{"formula": "orthorhombic SrP6N12H4", "sg": "Cmce, no. 64", "case": "element: N", "xc": "BSE on r2SCAN", "redshift of the first nitrogen K-edge peak from the conduction band onset by the Bethe-Salpeter equation [eV]": 0.1, "N K-edge linear dichroism [Mb]": 2.58}
{"formula": "orthorhombic MgGa2SiN4", "sg": "Pmn21, no. 31", "case": "element: N, site: N2", "xc": "BSE on r2SCAN", "redshift of the first nitrogen K-edge peak from the conduction band onset by the Bethe-Salpeter equation [eV]": -1.1, "N K-edge linear dichroism [Mb]": 3.63}